{"compound": "NiCp(NO) adsorbed on Ni/Si-terminated NiSi(111) precovered with 7.8 Ni per nm²", "system": "1.16 nm² surface supercell", "method": "rev-vdW-DF2", "d(Ni_ads–Si_surf), shortest [Å]": 2.25, "shortest adsorbate-surface Ni-Ni bond length [Å]": 2.51, "d(C_ads–Ni_surf), shortest [Å]": 2.03, "d(N_ads–Ni_surf), shortest [Å]": 1.89, "r_max(Ni–C), adsorbate-internal bonds [Å]": 2.15, "longest C-C bond length in the adsorbate [Å]": 1.46}